{"compound": "amorphous InGaZnO4 (cooled at 3 K/ps)", "system": "O atom (neighbours Ga at 1.78 Å (which has 4 O), Zn at 2.02 Å (4 O), In at 2.18 Å (5 O); 2.22 Å from the defect) at an O vacancy (charge +2; the missing O was bonded to 2 In and 1 Ga; nearest metals In at 2.5 Å, In at 2.6 Å, Ga at 2.6 Å, Ga at 3.2 Å and Zn at 3.2 Å)", "method": "HSE06 ΔSCF on r2SCAN geometries", "remark": "not checked against measurements; a learned potential made the glass; without the cell's charged background, about 0.2 eV higher per unit of positive charge", "O 1s core-level shift (CLS) from the mean O binding energy in the pristine film [eV]": -0.39}
{"compound": "RhAl", "space_group": "Pm-3m", "system": "Cl trapped at a vacancy of Al, Cl next to 8 Rh and 6 Al, including the vacancy's formation, Cl taken from HCl with release of H2, removed Al referred to the pure element", "method": "r2SCAN+rVV10 on rescaled r2SCAN geometries", "remark": "not checked against measurements", "energy of solution ΔE_sol (ZPE not included) [eV]": 5.74, "energy of dissolution (r2SCAN ZPVE included) [eV]": 5.72}
{"compound": "gas-phase electron-impact dissociative ionization e + C3F3 → CFCCF⁺ + F + 2e", "system": "parent molecule: trifluoropropargyl radical", "method": "r2SCAN-D4//ωB97X-D3(BJ)", "remark": "not checked against measurements", "0 K thermochemical threshold energy [eV]": 13.58}
{"compound": "fault with slip vector ½ × 1/6[11-2] on (111) in a random fcc Cu0.917Ni0.083 alloy", "system": "no segregation", "method": "r2SCAN meta-GGA", "remark": "not checked against measurements", "γ_GSF [mJ/m²]": 202}
{"compound": "amorphous InGaZnO_x (In/Ga/Zn molar ratio 5/1/3)", "system": "O atom (neighbours Zn at 2.01 Å (which has 4 O), In at 2.13 Å (5 O), In at 2.15 Å (5 O), Zn at 2.16 Å (4 O); 2.31 Å from the defect) at an O vacancy (charge +2; the missing O was bonded to 2 In, 1 Ga and 1 Zn; nearest metals In at 2.3 Å, In at 2.3 Å, Zn at 2.5 Å, Ga at 2.9 Å and In at 3.3 Å), broadened by 1 eV, energy scale aligned to the experimental peak of ZnO", "method": "r2SCAN with a full core hole", "remark": "not checked against measurements; a learned potential made the glass; the structure isn't a minimum in HSE06; includes a lasting rearrangement of the glass", "O K-edge XANES peak height (absolute cross section, peak 1 of 3) [Mb]": 0.88, "σ_peak (O K-edge, 2nd of 3 peaks) [Mb]": 0.53, "absolute height of the 3rd of 3 oxygen K-edge absorption peaks [Mb]": 0.69}
{"compound": "thermal MoSi2 ALD (MoO2Cl2 → SiH4) on the Si-terminated (10-11) face of hexagonal-phase MoSi2", "system": "doses: 10 Pa for 2 s then 100 Pa for 10 s, with 5 s purges", "method": "a mean-field microkinetic model on optB88-vdW//rev-vdW-DF2 (worse than guessing on published processes)", "remark": "this model missed its lab check; some by-products' volatility is assumed; saturation is unsure, as dense layers rebuild the surface; no growth of MoSi2, with solid SiO2 favoured; that may be false, as this functional puts deposition too far uphill", "net Mo GPC at 400 °C [atoms/nm²]": 0.00, "net Si GPC at 400 °C [atoms/nm²]": 0.00}
{"compound": "carborundum", "space_group": "#186", "system": "one Al atom in place of C at a (4,4) stacking fault (quadruple Shockley type) on the (0001) plane, 4H polytype, Zhdanov symbol read towards the Si-terminated face, charge state q = -1", "method": "r2SCAN (VASP)", "remark": "not checked against measurements; uncertain by about 0.01 eV from the potential step across the fault", "energy change on moving the guest from a bulk cubic site on its lower-energy side of the polar fault to the site nearest the fault plane (negative if bound) [eV]": 0.125, "energy change on moving the guest from a bulk cubic site on its lower-energy side of the polar fault to the lowest-energy site near the fault (negative if bound) [eV]": 0.083}
{"compound": "gas-phase protolysis MoOCl4 + HN(CH3)2 → MoO(N(CH3)2)Cl3 + HCl", "method": "PBE0-D3(BJ)//ωB97X-D3(BJ)", "remark": "the same calculation in ωB97M-V missed its lab check on transition metals' reaction enthalpies", "enthalpy change of the reaction at 298 K [kJ mol⁻¹]": -41.9}
{"compound": "α-cristobalite SiO2(101) with 4.9 single silanols per nm²", "system": "reaction O-Sn(NMe2)3* + O3 → O-Sn(NMe2)2(NMeCH2-OOOH)* (oxidant's insertion; following O-H* + Sn(NMe2)4 → O-Sn(NMe2)3* + HNMe2; the grafted Sn is bonded to one O of the surface), 1.63 nm² cell", "method": "HSE06-D3(BJ)//r2SCAN+rVV10", "remark": "not checked against measurements", "reaction energy ΔE, separated reactants → product [eV]": -2.43, "reaction energy relative to the separated reactants, product at the best site found [eV]": -2.70}
{"compound": "amorphous indium zinc oxide with an atomic In:Zn ratio of 1:1", "system": "In atom (bonded to 5 O at 2.07 to 2.29 Å), quenched, defect-free, sample ID 4", "method": "HSE06 on r2SCAN geometries", "remark": "such values missed their lab check, which had only other elements; a learned potential made the glass", "C_Q (e²qQ/h) of ¹¹⁵In [MHz]": -198}
{"compound": "organosilica glass (SiCOH) with Si:CH3 = 3:1 (model composition Si30C10O55H30)", "system": "reaction Si-CH3 + HCl → Si-Cl + CH4 of one molecule with one Si-CH3 bond, transition-state structure for one Si–C bond (initially 1.84 Å) chosen for its low-lying TS, where the attacked Si has 3 O and 1 C neighbors and the leaving C has 3 H and 1 Si, at 110°, 111° and 112° to the bond", "method": "r2SCAN+rVV10", "remark": "the glass is a bond-switching model", "imaginary frequency (rest of the glass fixed) [1/cm]": 267, "leaving-group distance d(Si–C_lg) at the attacked Si [angstrom]": 2.16, "r(Si_attacked–Cl_molecule) [angstrom]": 2.60, "separation between the incoming molecule's Cl and the transferred H [angstrom]": 1.85, "distance between the leaving C and the transferred H [angstrom]": 1.20}
{"compound": "electron-induced fragmentation of a free SiF(OSiH3) molecule into SiF + SiH3O⁺ + 2e⁻ with the ion in a rearranged structure", "method": "CCSD(T)//ωB97X-D3(BJ)", "remark": "not checked against measurements", "0 K thermochemical threshold energy [eV]": 11.89}
{"compound": "dissociation of AlHFCl⁻ into AlHF⁻ and Cl in the gas phase", "method": "ωB97M-V//ωB97X-D3(BJ)", "remark": "not checked against measurements", "E_diss at 0 K [eV]": 4.40}
{"compound": "Ni5Ga3", "space_group": "Cmmm", "system": "with the a axis shorter than b", "method": "r2SCAN meta-GGA", "remark": "not checked against measurements", "(ħω_p,a)² [eV²]": 20.4, "(ħω_p,b)² [eV²]": 13.6, "ħ²ω_p² (Drude, E ∥ c) [eV²]": 15.8}
{"compound": "Rh(111) with 1.0 Cl per nm² on its terrace", "system": "etch step *RhCl2 + *Cl → RhCl3(g) (the Rh is an adatom, and takes Cl from the terrace), 0.99 nm² cell", "method": "r2SCAN+rVV10", "remark": "not checked against measurements; a higher saddle may lie on the way; r2SCAN+rVV10's magnetism here may be an artefact; the open-shell product is less sure", "overall energy barrier, desorption included (largest energy rise from any state to any later state) [eV]": 5.59}
{"compound": "carbon-doped oxide (SiCOH) with two CH3 for every three Si (amorphous Si27C18O45H54 model)", "system": "one CO molecule, at the limiting aperture of a single model cell, centered 2.22 Å from the closest atom of the undeformed glass, with a nearest contact of 2.38 Å from diffusant C to network H", "method": "transition-state theory on r2SCAN+rVV10", "remark": "not checked against measurements; the glass is a bond-switching model; a lower path may be missing; the top is approximate, as no saddle converged; uncertain by an order of magnitude or more; a real film may be far more permeable", "log₁₀ gas permeability in mol·m/(m²·s·Pa), that cell, dilute limit, 25 °C": -15.2, "log₁₀ gas permeability in mol·m/(m²·s·Pa), that cell, dilute limit, 200 °C": -14.7, "log₁₀ gas permeability in mol·m/(m²·s·Pa), that cell, dilute limit, 400 °C": -14.4}
{"compound": "surface reaction CH3CH2CH2_ads → CH3CHCH2_ads + H_ads on NiSi(111), Ni/Si termination", "method": "optB88-vdW//rev-vdW-DF2", "remark": "the same calculation in rev-vdW-DF2 missed its lab check; the barrier may be too low, as DFT didn't follow the whole path", "activation energy from the adsorbed reactant [eV]": 1.44}
{"compound": "adsorbate-free NiO(100)", "system": "etch step HBr(g) → Br (on 1 Ni) + H (on 1 O) (HBr splitting its H-Br bond, starting over Ni and O), surface area of 1.38 nm² per cell", "method": "rev-vdW-DF2//r2SCAN+rVV10", "remark": "not checked against measurements; no Hubbard U", "ΔE_rxn (separated reactants → product) [eV]": -1.27}
{"compound": "gaseous cyclo[CH(CH3)CH2CH2CH2CH2CH2]", "system": "p = 10 Pa, p(N2) = 100 Pa", "method": "unimolecular rate theory on ωB97M-V//PBE0-D3(BJ)", "remark": "this method missed its lab check on main-group rates; faster routes may be missing", "upper-limit log10 k_tot (k_tot in s⁻¹), single-step unimolecular dissociation, all channels, 100 °C": -32.9, "upper-limit log10 k_tot (k_tot in s⁻¹), single-step unimolecular dissociation, all channels, 200 °C": -21.9, "upper-limit log10 k_tot (k_tot in s⁻¹), single-step unimolecular dissociation, all channels, 300 °C": -14.6, "upper-limit log10 k_tot (k_tot in s⁻¹), single-step unimolecular dissociation, all channels, 400 °C": -9.6, "lower bound on the temperature at which the total one-step unimolecular decomposition rate reaches 0.01 s⁻¹ [°C]": 640}
{"compound": "Cu7Cd4As", "space_group": "#58", "system": "r2SCAN-optimized geometry with lattice parameters c < a < b", "method": "PBEsol + Boltzmann transport with a constant mean free path", "remark": "the same calculation in r2SCAN missed its lab check; a component's sign depends on the scattering that is assumed", "initial slope dρ_H/dB of the ordinary Hall resistivity for B ∥ a at 295 K (negative if electron-like) [×10⁻¹⁰ m³/C]": 0.946, "295 K ordinary Hall coeff. (low field, B along b, − for electrons, + for holes) [×10⁻¹⁰ m³/C]": 0.379, "low-field ordinary Hall coefficient RH at 295 K for B ∥ c [×10⁻¹⁰ m³/C]": 2.31, "ordinary Hall effect (OHE) coefficient averaged over orientations at 295 K (weak field, negative for electrons) [×10⁻¹⁰ m³/C]": 1.21}
{"compound": "CH2CH2OH(a) → CHCH2OH(a) + H(a) on the Ir(111) facet", "method": "rev-vdW-DF2", "dTS(C-H), breaking bond [angstrom]": 1.47, "abs(ν_imag) at the TS, rigid slab [1/cm]": 663, "net Bader charge of the adsorbate at the transition state [e]": -0.08, "zero-point vibrational energy correction to the forward reaction barrier [eV]": -0.14}
{"compound": "P21/c HfO2 co-doped with 6.25% La and 6.25% Y on the cation sublattice, charge-compensated by vacancies on 3.12% of O sites", "system": "unstressed, disorder represented by a single Hf28La2Y2O62 quasirandom cell", "method": "DFT (PBEsol)", "remark": "not checked against measurements", "shortest cell edge in the pseudocubic setting [angstrom]": 5.142, "intermediate-length cell edge in the pseudocubic setting [angstrom]": 5.216, "pseudocubic long-axis length [angstrom]": 5.300}
{"compound": "amorphous InGaZnO_x (In/Ga/Zn molar ratio 1/4/1)", "system": "O vacancy (charge +1; the missing O was bonded to 1 In and 2 Ga; nearest metals Ga at 1.7 Å, In at 2.2 Å, Ga at 2.7 Å, In at 3.4 Å and Ga at 3.4 Å)", "method": "HSE06 on r2SCAN geometries", "remark": "not checked against measurements; a learned potential made the glass; this form is never the stable one in HSE06", "root-mean-square width of the entire electron spin resonance spectrum arising from indium, gallium and hydrogen hyperfine interactions [mT]": 122.7, "standard deviation of the complete electron paramagnetic resonance line shape from hyperfine coupling to all indium, gallium and hydrogen nuclei but the single largest contributor [mT]": 74.6, "participation ratio P of the spin distribution (~170-atom cell, whole cell = 1)": 0.032}
{"compound": "free pair of neutral neon and chlorine atoms", "system": "energetically most favorable electronic state identified", "method": "scalar-relativistic r2SCAN", "energy of the next electron configuration found above the lowest at 2.8 Å separation [eV]": 0.07}
{"compound": "freestanding (001)-oriented monoclinic Hf0.5Zr0.5O2 (P21/c) thin film with a thickness of 5 cation layers", "system": "bare, with alternating planes of hafnium and zirconium", "method": "r2SCAN on r2SCAN+rVV10 geometries", "remark": "not checked against measurements", "γ_surf (mean of both faces) [J/m^2]": 1.66, "energy above the bulk monoclinic (P21/c) polymorph [meV per cation]": 552.4, "bulk energy difference ΔE, parent phase minus monoclinic (P21/c) phase [meV per cation]": 0.3, "absolute value of the vacuum-level discontinuity across the film [eV]": 0.06}
{"compound": "gas-phase reaction IrCp(CO)(thf) → IrCp(CO) + THF", "system": "thf: tetrahydrofuran", "method": "a collision-limit estimate on r2SCAN-D4//PBE0-D3(BJ)", "remark": "not checked against measurements; a ground state's spin is unsure", "log₁₀ of the upper-bound high-pressure-limit rate coefficient in s⁻¹ at 200 °C": 9.0, "log₁₀ of the upper-bound high-pressure-limit rate coefficient in s⁻¹ at 300 °C": 10.9, "log₁₀ of the upper-bound high-pressure-limit rate coefficient in s⁻¹ at 400 °C": 12.1}
{"compound": "zincblende indium monophosphide", "space_group": "#216", "system": "substitutional Ir impurity at the In site, μ_tot(q = +1) = 1 μB, μ_tot(q = 0) = 2 μB", "method": "DD-r2SCAN", "remark": "the spin is unsure; from an extrapolated curve; such barriers missed their lab check, and real ones can be far lower", "classical electron trapping barrier from configuration-coordinate potential energy curves, defect charge +1 before capture [eV]": 0.46, "classical hole capture barrier at charge 0 from the configuration coordinate diagram [eV]": 0.52}
{"compound": "MgO", "space_group": "Fm-3m", "system": "Pd on Mg's site, in its lowest form at each charge", "method": "DD-r2SCAN", "remark": "the supercell may bias an open shell's anisotropy; not checked against measurements", "elastic dipole P at charge 0, with Pij = P δij (positive for expansion of the host) [eV]": 6.4}
{"compound": "cobalt metal", "space_group": "#225", "system": "F at a vacancy trap site, FM state, F 9-fold coordinated to Co", "method": "RPBE", "remark": "rough, from a coarse k-mesh", "relaxation volume ΔV_rel [Å³]": 2.6}
{"compound": "Au interstitial in a-Ta75Si25", "system": "relaxed from the largest voids, site-averaged", "method": "r2SCAN meta-GGA", "remark": "a learned potential made the glass", "net Bader charge on Au in the relaxed resting position [e]": -1.60, "volume assigned to gold at rest by Bader partitioning of the charge density [Å³]": 20.9, "magnetic moment of Au at rest [μB]": 0.0, "d_min(Au–X) at rest, X = any neighbouring atom [angstrom]": 2.46}
{"compound": "zb-Ga0.75Sc0.25N:La with La on 12.5% of cation sites", "system": "unstressed, disorder represented by a single Ga30Sc12La6N48 quasirandom cell", "method": "r2SCAN+rVV10", "effective number of nearest neighbors of Ga": 4.0, "average bond length of Ga [angstrom]": 1.973, "effective number of nearest neighbors of Sc": 4.0, "average bond length of Sc [angstrom]": 2.084, "effective number of nearest neighbors of La": 4.0, "average bond length of La [angstrom]": 2.352}
{"compound": "Cp-covered Co/Si-terminated CoSi(100)", "system": "in-plane cell area 1.56 nm²", "method": "rev-vdW-DF2", "Φ(θ = 0.6 nm⁻²) [eV]": 4.55, "average Bader charge per adsorbate at a coverage of 0.6 nm⁻² [e]": -0.57, "Φ(θ = 1.3 nm⁻²) [eV]": 4.42, "average Bader charge per adsorbate at a coverage of 1.3 nm⁻² [e]": -0.59, "Φ(θ = 1.9 nm⁻²) [eV]": 4.33, "average Bader charge per adsorbate at a coverage of 1.9 nm⁻² [e]": -0.62}